| compound | system | method | remark | A_iso(¹¹⁵In) [MHz] | principal value of A(¹¹⁵In) with the smallest magnitude [MHz] | ¹¹⁵In hyperfine interaction along the principal axis of second-strongest coupling [MHz] | largest-magnitude principal value of the ¹¹⁵In hyperfine tensor [MHz] |
|---|---|---|---|---|---|---|---|
| amorphous 2:1:1 indium-gallium-zinc oxide | In atom (neighbours O at 2.05, 2.07, 2.10, 2.10 and 2.34 Å; nearest metal Ga at 3.12 Å; 5.44 Å from the defect) at an O vacancy (charge +1; the missing O was bonded to 3 In and 1 Zn; nearest metals Zn at 1.9 Å, In at 2.0 Å, In at 2.4 Å, In at 2.7 Å and Zn at 3.5 Å) | r²SCAN | not checked against measurements; a learned potential made the glass; this method's Ga and In couplings were 30 to 70% too small in two measured radicals; the isotropic part lacks core polarization; this form is never the stable one in HSE06 | 48.2 | 46.5 | 46.7 | 51.4 |
| amorphous 1:2:1 indium-gallium-zinc oxide | In atom (neighbours O at 2.13, 2.13, 2.21, 2.21, 2.27 and 2.32 Å; nearest metal Ga at 3.04 Å; 3.41 Å from the defect) at an O vacancy (charge +1; the missing O was bonded to 1 In, 1 Ga and 1 Zn; nearest metals Ga at 1.9 Å, Zn at 2.0 Å, In at 2.6 Å, In at 3.1 Å and Ga at 3.4 Å) | r²SCAN | not checked against measurements; a learned potential made the glass; this method's Ga and In couplings were 30 to 70% too small in two measured radicals; the isotropic part lacks core polarization; this form is never the stable one in HSE06 | 72.9 | 72.7 | 73.0 | 73.1 |
| low-density amorphous InGaZnO₄ (5.24 g/cm³) | In atom (neighbours O at 2.03, 2.05, 2.08, 2.11 and 2.54 Å; nearest metal Zn at 3.05 Å; 3.33 Å from the defect) at an O vacancy (charge +1; the missing O was bonded to 3 In and 1 Zn; nearest metals In at 1.6 Å, In at 2.0 Å, In at 2.8 Å, Zn at 2.8 Å and Zn at 3.3 Å) | HSE06 on r2SCAN geometries | not checked against measurements; a learned potential made the glass; this method's Ga and In couplings were 30 to 70% too small in two measured radicals; the isotropic part lacks core polarization; this form is never the stable one in HSE06 | 46.7 | 44.2 | 44.6 | 51.1 |
| amorphous 1:1:2 indium-gallium-zinc oxide | In atom (neighbours O at 2.04, 2.10, 2.11 and 2.19 Å; H at 1.85 Å; nearest metal Zn at 2.91 Å; 1.85 Å from the defect) at interstitial H (charge 0; as H on metal; nearest metals Zn at 1.7 Å, In at 1.8 Å, Zn at 2.7 Å, Ga at 3.3 Å and In at 3.4 Å) | r²SCAN | a learned potential made the glass; the structure isn't a minimum in HSE06; this method's Ga and In couplings were 30 to 70% too small in two measured radicals; the isotropic part lacks core polarization; this form is never the stable one in HSE06 | -167 | -138 | -177 | -187 |
| amorphous 2:3:1 indium-gallium-zinc oxide | In atom (neighbours O at 2.11, 2.11, 2.14, 2.17 and 2.19 Å; nearest metal Zn at 2.88 Å; 4.65 Å from the defect) at an O vacancy (charge +1; the missing O was bonded to 2 In and 1 Ga; nearest metals In at 2.3 Å, In at 2.4 Å, Ga at 2.9 Å, In at 3.0 Å and Zn at 3.4 Å) | HSE06 on r2SCAN geometries | not checked against measurements; a learned potential made the glass; it may ionize in a larger cell; this method's Ga and In couplings were 30 to 70% too small in two measured radicals; the isotropic part lacks core polarization; this form is never the stable one in HSE06 | 256 | 255 | 256 | 257 |
| amorphous 1:3:6 indium-gallium-zinc oxide | In atom (neighbours O at 2.09, 2.09, 2.20, 2.21, 2.24 and 2.33 Å; nearest metal Ga at 3.07 Å; 4.95 Å from the defect) at an O vacancy (charge +1; the missing O was bonded to 1 Ga and 2 Zn; nearest metals Zn at 1.6 Å, Ga at 1.8 Å, Zn at 2.4 Å, Zn at 2.6 Å and Ga at 2.8 Å) | LAK on r2SCAN geometries | not checked against measurements; a learned potential made the glass; the isotropic part lacks core polarization; this form is never the stable one in HSE06 | 25.2 | 23.5 | 23.8 | 28.2 |
| amorphous 1:3:2 indium-gallium-zinc oxide | In atom (neighbours O at 2.18, 2.19, 2.20, 2.21, 2.24 and 2.31 Å; nearest metal In at 3.27 Å; 4.57 Å from the defect) at an O vacancy holding two H (charge +1; as one H on metal and a hydroxyl; the missing O was bonded to 2 Ga and 2 Zn; nearest metals Zn at 1.7 Å, Ga at 1.9 Å, Ga at 2.3 Å, Zn at 2.5 Å and Ga at 3.4 Å) | LAK on r2SCAN geometries | not checked against measurements; a learned potential made the glass; it may ionize in a larger cell; the isotropic part lacks core polarization; this form is never the stable one in HSE06 | 245 | 241 | 242 | 252 |
| amorphous In-Ga-Zn oxide (In:Ga:Zn = 10:1:1) | In atom (neighbours O at 2.08, 2.15, 2.16 and 2.18 Å; nearest metal In at 2.99 Å; 2.9 Å from the defect) with the most spin in its sphere at an O vacancy holding one H (charge 0; as H on metal; the missing O was bonded to 4 In; nearest metals In at 1.9 Å, In at 2.3 Å, Zn at 2.6 Å, In at 2.8 Å and In at 2.9 Å) | LAK on r2SCAN geometries | not checked against measurements; a learned potential made the glass; it may ionize in a larger cell; the isotropic part lacks core polarization; this form is never the stable one in HSE06 | 2869 | 2777 | 2781 | 3048 |
| amorphous 4:1:1 indium-gallium-zinc oxide | In atom (neighbours O at 2.03, 2.10, 2.12 and 2.15 Å; nearest metal In at 3.04 Å; 2.24 Å from the defect) at an O vacancy (charge +1; the missing O was bonded to 4 In; nearest metals In at 1.8 Å, In at 2.1 Å, In at 2.2 Å, In at 2.6 Å and In at 3.6 Å) | LAK on r2SCAN geometries | not checked against measurements; a learned potential made the glass; the isotropic part lacks core polarization; this form is never the stable one in HSE06 | 88.0 | 76.0 | 78.0 | 110 |
| amorphous indium zinc oxide with an atomic In:Zn ratio of 1:3 | In atom (neighbours O at 2.13, 2.17, 2.18, 2.19 and 2.24 Å; nearest metal Zn at 3.06 Å; 4.44 Å from the defect) at an O vacancy (charge +1; the missing O was bonded to 1 In and 3 Zn; nearest metals In at 1.9 Å, Zn at 2.0 Å, Zn at 2.1 Å, Zn at 2.3 Å and Zn at 3.4 Å) | r²SCAN | not checked against measurements; a learned potential made the glass; it may ionize in a larger cell; this method's Ga and In couplings were 30 to 70% too small in two measured radicals; the isotropic part lacks core polarization; this form is never the stable one in HSE06 | 76.3 | 75.1 | 75.7 | 78.3 |
| amorphous In-Zn oxide (In:Zn = 2:1) | In atom (neighbours O at 2.08, 2.11 and 2.14 Å; nearest metal In at 3.39 Å; 2.0 Å from the defect) with the most spin in its sphere at an O vacancy (charge +1; the missing O was bonded to 3 In; nearest metals In at 2.0 Å, In at 2.1 Å, In at 2.9 Å, In at 3.2 Å and In at 3.7 Å) | HSE06 on r2SCAN geometries | not checked against measurements; a learned potential made the glass; it may ionize in a larger cell; this method's Ga and In couplings were 30 to 70% too small in two measured radicals; the isotropic part lacks core polarization; this form is never the stable one in HSE06 | 4203 | 4135 | 4140 | 4334 |
| amorphous In-Zn oxide (In:Zn = 1:5) | In atom (neighbours O at 2.07, 2.10, 2.12, 2.21 and 2.27 Å; nearest metal Zn at 2.98 Å; 4.36 Å from the defect) at interstitial H (charge 0; as H on metal; nearest metals Zn at 1.7 Å, Zn at 1.8 Å, Zn at 2.9 Å, Zn at 3.2 Å and Zn at 3.2 Å) | LAK on r2SCAN geometries | a learned potential made the glass; the isotropic part lacks core polarization; this form is never the stable one in HSE06 | -28.6 | -26.9 | -28.9 | -29.9 |
| amorphous indium gallium oxide with an atomic In:Ga ratio of 1:2 | In atom (neighbours O at 2.09, 2.18, 2.20 and 2.42 Å; nearest metal Ga at 3.09 Å; 2.07 Å from the defect) with the most spin in its sphere at an O vacancy (charge +1; the missing O was bonded to 1 In and 2 Ga; nearest metals In at 2.1 Å, Ga at 2.3 Å, Ga at 2.4 Å, In at 3.1 Å and Ga at 3.5 Å) | r²SCAN | not checked against measurements; a learned potential made the glass; this method's Ga and In couplings were 30 to 70% too small in two measured radicals; the isotropic part lacks core polarization; this form is never the stable one in HSE06 | 6219 | 6133 | 6137 | 6386 |
| amorphous indium gallium oxide with an atomic In:Ga ratio of 1:5 | In atom (neighbours O at 2.05, 2.10, 2.12, 2.18 and 2.27 Å; nearest metal Ga at 3.00 Å; 4.24 Å from the defect) at an O vacancy (charge +1; the missing O was bonded to 3 Ga; nearest metals Ga at 1.8 Å, Ga at 2.2 Å, Ga at 2.4 Å, Ga at 3.4 Å and Ga at 3.5 Å) | HSE06 on r2SCAN geometries | not checked against measurements; a learned potential made the glass; this method's Ga and In couplings were 30 to 70% too small in two measured radicals; the isotropic part lacks core polarization; this form is never the stable one in HSE06 | -13.1 | -12.8 | -13.1 | -13.4 |
| amorphous 4:2:3 indium-gallium-zinc oxide | In atom (neighbours O at 2.12, 2.12, 2.15, 2.17 and 2.24 Å; nearest metal In at 2.98 Å; 2.57 Å from the defect) at an O vacancy (charge +1; the missing O was bonded to 3 In and 1 Zn; nearest metals Zn at 2.0 Å, In at 2.1 Å, In at 2.6 Å, In at 3.1 Å and Zn at 3.6 Å) | HSE06 on r2SCAN geometries | not checked against measurements; a learned potential made the glass; it may ionize in a larger cell; this method's Ga and In couplings were 30 to 70% too small in two measured radicals; the isotropic part lacks core polarization; this form is never the stable one in HSE06 | 297 | 290 | 291 | 311 |
| amorphous In2O3 | In atom (neighbours O at 2.07, 2.11, 2.12 and 2.27 Å; nearest metal In at 3.04 Å; 2.11 Å from the defect) at an O vacancy (charge +1; the missing O was bonded to 3 In; nearest metals In at 2.0 Å, In at 2.1 Å, In at 2.5 Å, In at 3.4 Å and In at 3.7 Å) | LAK on r2SCAN geometries | not checked against measurements; a learned potential made the glass; the isotropic part lacks core polarization; this form is never the stable one in HSE06 | 1040 | 974 | 976 | 1169 |
| amorphous indium gallium oxide with an atomic In:Ga ratio of 3:1 | In atom (neighbours O at 2.02, 2.11, 2.12 and 2.18 Å; nearest metal Ga at 3.12 Å; 2.41 Å from the defect) at an O vacancy (charge +1; the missing O was bonded to 3 In; nearest metals In at 2.1 Å, In at 2.3 Å, In at 2.4 Å, In at 2.8 Å and Ga at 3.7 Å) | LAK on r2SCAN geometries | not checked against measurements; a learned potential made the glass; it may ionize in a larger cell; the isotropic part lacks core polarization; this form is never the stable one in HSE06 | 326 | 315 | 317 | 346 |
| amorphous indium zinc oxide with an atomic In:Zn ratio of 1:1 | In atom (neighbours O at 2.07, 2.11, 2.12, 2.17 and 2.32 Å; nearest metal Zn at 3.05 Å; 4.99 Å from the defect) at an O vacancy (charge +1; the missing O was bonded to 2 In and 1 Zn; nearest metals In at 2.0 Å, Zn at 2.1 Å, In at 2.2 Å, In at 3.1 Å and In at 3.3 Å) | r²SCAN | not checked against measurements; a learned potential made the glass; it may ionize in a larger cell; this method's Ga and In couplings were 30 to 70% too small in two measured radicals; the isotropic part lacks core polarization; this form is never the stable one in HSE06 | 65.7 | 63.8 | 64.2 | 69.0 |
| amorphous indium gallium oxide with an atomic In:Ga ratio of 2:1 | In atom (neighbours O at 2.10, 2.11, 2.11, 2.14 and 2.21 Å; nearest metal Ga at 3.06 Å; 2.36 Å from the defect) at an O vacancy (charge +1; the missing O was bonded to 4 In; nearest metals In at 2.1 Å, In at 2.2 Å, In at 2.4 Å, In at 2.5 Å and Ga at 3.4 Å) | LAK on r2SCAN geometries | not checked against measurements; a learned potential made the glass; it may ionize in a larger cell; the isotropic part lacks core polarization; this form is never the stable one in HSE06 | 344 | 332 | 333 | 367 |
| amorphous indium zinc oxide with an atomic In:Zn ratio of 1:2 | In atom (neighbours O at 2.13, 2.13, 2.14, 2.27 and 2.29 Å; nearest metal In at 2.98 Å; 2.21 Å from the defect) at an O vacancy (charge +1; the missing O was bonded to 2 In and 2 Zn; nearest metals In at 2.0 Å, Zn at 2.1 Å, In at 2.2 Å, Zn at 2.9 Å and Zn at 3.5 Å) | r²SCAN | not checked against measurements; a learned potential made the glass; it may ionize in a larger cell; this method's Ga and In couplings were 30 to 70% too small in two measured radicals; the isotropic part lacks core polarization; this form is never the stable one in HSE06 | 905 | 879 | 879 | 958 |
| amorphous In-Ga oxide (In:Ga = 1:1) | In atom (neighbours O at 2.07, 2.15, 2.16, 2.19 and 2.30 Å; nearest metal Ga at 3.08 Å; 4.47 Å from the defect) at interstitial H (charge 0; as H on metal; nearest metals Ga at 1.9 Å, Ga at 2.5 Å, In at 2.7 Å, Ga at 2.7 Å and In at 2.7 Å) | HSE06 on r2SCAN geometries | a learned potential made the glass; this method's Ga and In couplings were 30 to 70% too small in two measured radicals; the isotropic part lacks core polarization; this form is never the stable one in HSE06 | 68.5 | 64.0 | 64.1 | 77.3 |
| amorphous In-Ga-Zn oxide (In:Ga:Zn = 3:1:2) | In atom (neighbours O at 2.14, 2.15, 2.23, 2.27, 2.28 and 2.29 Å; nearest metal In at 3.16 Å; 4.65 Å from the defect) at interstitial H (charge 0; as H on metal; nearest metals In at 2.4 Å, Zn at 2.7 Å, Zn at 2.8 Å, Zn at 3.0 Å and In at 3.1 Å) | HSE06 on r2SCAN geometries | a learned potential made the glass; the structure isn't a minimum in HSE06; this method's Ga and In couplings were 30 to 70% too small in two measured radicals; the isotropic part lacks core polarization; this form is never the stable one in HSE06 | 14.9 | 11.9 | 12.0 | 20.9 |
| amorphous 5:1:3 indium-gallium-zinc oxide | In atom (neighbours O at 2.05, 2.13, 2.20, 2.21 and 2.37 Å; H at 2.20 Å; nearest metal In at 3.09 Å; 2.2 Å from the defect) at interstitial H (charge 0; as H on metal; nearest metals Zn at 1.7 Å, In at 2.2 Å, Zn at 2.6 Å, Ga at 3.0 Å and Ga at 3.2 Å) | r²SCAN | a learned potential made the glass; the structure isn't a minimum in HSE06; this method's Ga and In couplings were 30 to 70% too small in two measured radicals; the isotropic part lacks core polarization; this form is never the stable one in HSE06 | -125 | -107 | -133 | -134 |
| amorphous In-Ga-Zn oxide (In:Ga:Zn = 3:2:1) | In atom (neighbours O at 2.13, 2.15, 2.16, 2.17, 2.18 and 2.42 Å; nearest metal Ga at 2.86 Å; 5.12 Å from the defect) at an O vacancy holding one H (charge 0; as H on metal; the missing O was bonded to 1 Ga and 3 Zn; nearest metals Zn at 1.7 Å, Ga at 1.8 Å, Zn at 2.0 Å, In at 3.2 Å and Ga at 3.5 Å) | LAK on r2SCAN geometries | not checked against measurements; a learned potential made the glass; the isotropic part lacks core polarization; this form is never the stable one in HSE06 | 43.6 | 39.6 | 40.1 | 51.1 |
| amorphous In-Ga-Zn oxide (In:Ga:Zn = 5:1:6) | In atom (neighbours O at 2.08, 2.12, 2.13, 2.18 and 2.20 Å; nearest metal Zn at 3.04 Å; 4.82 Å from the defect) at an O vacancy (charge +1; the missing O was bonded to 2 In and 2 Zn; nearest metals In at 2.0 Å, Zn at 2.1 Å, In at 2.2 Å, Zn at 2.6 Å and Ga at 3.6 Å) | r²SCAN | not checked against measurements; a learned potential made the glass; this method's Ga and In couplings were 30 to 70% too small in two measured radicals; the isotropic part lacks core polarization; this form is never the stable one in HSE06 | 29.3 | 28.1 | 28.2 | 31.6 |
| amorphous In-Ga-Zn oxide (In:Ga:Zn = 3:1:1) | In atom (neighbours O at 2.03, 2.04, 2.09 and 2.15 Å; nearest metal In at 3.22 Å; 2.35 Å from the defect) at an O vacancy (charge +1; the missing O was bonded to 2 In and 2 Zn; nearest metals Zn at 1.7 Å, In at 2.1 Å, Zn at 2.3 Å, In at 2.4 Å and In at 3.8 Å) | LAK on r2SCAN geometries | not checked against measurements; a learned potential made the glass; it may ionize in a larger cell; the isotropic part lacks core polarization; this form is never the stable one in HSE06 | 68.0 | 66.0 | 68.0 | 71.0 |